Simulation summary

Compound & Symmetry & Case & Functional & Electronic density of states near the Fermi level (within about 0.4 eV) [states/eV per atom] \\
\hline
S4 Sn1 Ti1 & Pnc2 & Al$_\text{Sn}$ center, 1-in-4 replacement & DFT (LDA) & 0.382 \\